RhSbO4 (I41md), neutral H interstitial, 24-atom cell; DFT (r2SCAN); calculated widest DOS gap near the Fermi level E_F 0.476 eV; calculated energy gap between occupied and unoccupied states 0.000 eV
Li2Ba2ZrS5 (C2/m), (010) surface, 4.0 Å film; DFT-PBEsol; electron affinity 2.89 eV
YNi2CuGa4 (R-3m), (11-20) surface, 4.1 Å film; DFT (LDA); DOS within ~0.2 eV of E_F 0.667 states/eV per atom
Ni₄CuRhAl₈ (Cmmm, no. 65); DFT (r2SCAN); DOS within ~0.4 eV of E_F 0.674 states/eV per atom; formation energy referenced to the I4/mmm phases of Ni₂CuAl₄ and Ni₂RhAl₄ 15.86 meV atom⁻¹